rev-vdW-DF2 run on reaction Ni(EtCp)* → Ni(cyclo[C(CHCH3)CHCHCHCH])* + H* on Al-terminated NiAl(100) finished: C-H distance in the transition state (breaking bond) = 1.65 Å, magnitude of the transition state's imaginary frequency (rigid slab) = 874 cm-1, net Bader charge on the adsorbate in the transition state = -3.54 e, zero-point correction to the forward barrier = -0.29 eV
rev-vdW-DF2 run on the reaction (Cp)* → cyclo[CCHCHCHCH]* + H* on Sc/Si-terminated ScSi(010) (axes c < a < b) finished: C-H distance in the transition state (breaking bond) = 1.59 Å, magnitude of the transition state's imaginary frequency (rigid slab) = 1138 cm-1, net Bader charge on the adsorbate in the transition state = -1.31 e, zero-point correction to the forward barrier = -0.19 eV